Computed values

Pd$_{2}$PtLa$_{2}$ in Immm, (010) face, 13.3 Å thick | HSE (remark: doubtful: it includes the strain energy of another functional's geometry) | specific surface energy 0.94 J/m²
AgInTe2 in Pna21, (010) surface, 4.5 Å film | HSE | specific surface energy 0.21 J/m²
Ca5ZnO6 in C2/m, (010) surface, 5.0 Å film | r²SCAN | specific surface energy 1.72 J/m²
Sc$_{3}$C in R$\bar{3}$m, (11$\bar{2}$0) face, 4.9 Å thick | GGA-PBEsol | specific surface energy 1.63 J/m²
Mo$_{5}$Ta$_{3}$ in I4/mmm, (100) face, 6.7 Å thick | HSE (remark: doubtful: it includes the strain energy of another functional's geometry) | specific surface energy 3.27 J/m²
BaS$_{2}$ in C2/c, (010) face, 9.4 Å thick | SCAN (remark: doubtful: it includes the strain energy of another functional's geometry) | specific surface energy 0.63 J/m²
AlCoNb in Pnma, (100) face, 12.1 Å thick | MACE-MPA-0 (machine-learned potential) | specific surface energy 2.22 J/m²
Ag$_{4}$Au$_{5}$ in I4/mmm, (100) face, 4.3 Å thick | PET-OMat-S (machine-learned potential) | specific surface energy 0.96 J/m²
ZrMg in P4/nmm, (100) face, 9.2 Å thick | GGA-PBEsol | specific surface energy 1.47 J/m²
Pd$_{8}$MnV$_{2}$ in C2/m, (100) face, 13.2 Å thick | SevenNet-l3i5 (machine-learned potential) | specific surface energy 1.61 J/m²
Al$_{2}$CoY in Cmcm, (001) face, 10.5 Å thick | HSE (remark: doubtful: it includes the strain energy of another functional's geometry) | specific surface energy 1.66 J/m²
W$_{2}$Ti$_{2}$C$_{3}$ in C2/m, (010) face, 7.6 Å thick | GGA-PBEsol | specific surface energy 3.62 J/m²
AgSr$_{2}$ in I4/mcm, (101) face, 10.5 Å thick | PET-MAD-S 1.6 (machine-learned potential) | specific surface energy 0.45 J/m²
AlIn$_{2}$NAs$_{2}$ in I$\bar{4}$m2, (100) face, 7.9 Å thick | r²SCAN | specific surface energy 0.70 J/m²
Ga$_{5}$CrTi$_{6}$ in Immm, (001) face, 6.0 Å thick | DFT-LDA (remark: doubtful: it includes the strain energy of another functional's geometry) | specific surface energy 2.00 J/m²
In$_{5}$Te$_{2}$SeS$_{2}$ in R$\bar{3}$m, (11$\bar{2}$0) face, 4.1 Å thick | PET-OMAD-S (machine-learned potential) | specific surface energy 0.23 J/m²